According to r²SCAN, ScTaB4(001) (Immm) has a γ_surf of 3.83 J/m^2. According to r²SCAN, YMoN3(22-1) (C2/c) has a γ_surf of 1.31 J/m^2. According to r2SCAN+rVV10, Mg2Ni2Sn(112) (Immm) (no spin) (remark: perhaps lowered by a distortion) has a γ_surf of 1.20 J/m^2. According to r²SCAN, K2SrP4O12(100) (I-4) has a γ_surf of 0.53 J/m^2.